At the r²SCAN level, BaMgZnSi2 in I-4m2 (remark: metallic, and in good metals electrons carry most of the heat) shows a bulk over shear modulus of 1.30, a longitudinal sound speed of 5.28 km/s, a transverse sound speed of 3.25 km/s, a mean sound speed of 3.59 km/s, a Debye temperature of 381 K and a minimum lattice thermal conductivity of 0.83 W/(m K).
At the r2SCAN+rVV10 level, C22H28CuN2O10 in P-1 shows a field gradient Vzz (N) of -7.71 ×10²¹ V/m², a field gradient's asymmetry (N) of 0.10, a quadrupole coupling size (N) of 3.81 MHz, a highest NQR line (N) of 2.96 MHz, a field gradient Vzz (Cu) of -13.6 ×10²¹ V/m² and a field gradient's asymmetry (Cu) of 0.40.
According to r²SCAN, CaY₂Zn₆ in P6/mmm, No. 191 has a states at the Fermi level of 0.57 per eV per atom.
At the r²SCAN level, Mg₄Co₇As₆ in Im3̄m, No. 229 shows a unscreened plasma energy of free electrons of 1.98 eV, a lowest plasmon of 19.52 eV, a sunlight absorbed by an opaque piece of 47 %, a daylight through a 10 nm film of 22 % and a mean interband ε2 from 800 to 2500 nm of 29.
At the r²SCAN level, GdRu₄B₄ in I4₁/acd, No. 142 shows a largest spin moment within a sphere of 7.01 μB, a mean spin splitting in the top 1 eV of filled states of 0.014 eV, a mean spin splitting in the bottom 1 eV of empty states of 0.023 eV, a largest spin polarisation of a current of 6 % and a best other order less best altermagnet of 1.4 meV per magnetic atom.
According to r2SCAN+rVV10 shifted to the HSE06 gap, CsNbS₃ in P2₁/m, No. 11 has a refractive index at 589 nm (perpendicular to the ab plane) of 2.50, a refractive index at 589 nm (along a) of 2.70 and a refractive index at 589 nm (along b) of 3.89.
At the r²SCAN level, Zn2In3Ga7 in P2/m shows a plasma frequency of 7.28 eV, a rms Fermi velocity of 10.5 ×10⁵ m/s, a resistivity times mean free path of 10.4 ×10⁻¹⁶ Ω m², a lowest plasma frequency of 6.28 eV, a highest plasma frequency of 7.93 eV and a resistivity times mean free path along best axis of 9.19 ×10⁻¹⁶ Ω m².
According to r²SCAN, Cr4GeAsN2 in P-6m2 has a mean Bader basin volume (Cr) of 9.2 Å³, a mean Bader basin volume (Ge) of 19.7 Å³, a mean Bader basin volume (As) of 18.4 Å³ and a mean Bader basin volume (N) of 10.3 Å³.